Computed values

We ran r2SCAN+rVV10 on a surface Zr atom (bonded to 6 O, and to O of the adsorbate; 1.7 Å below the adsorbate-free surface's top heavy atom) beside reacted CF3COOH (split into C2F3O2 (on Zr) and H (on O)) on hydroxyl-covered monoclinic ZrO₂(-111) with a bridging OH density of 4.5 × 10¹⁴ cm⁻² (adsorption density 0.75 nm⁻²) (remark: other products may be lower) and found that its shortest Zr–O bond length is 2.09 Å, its maximum Zr–O bond length is 2.24 Å and its d(Zr–O_ads) is 2.24 Å.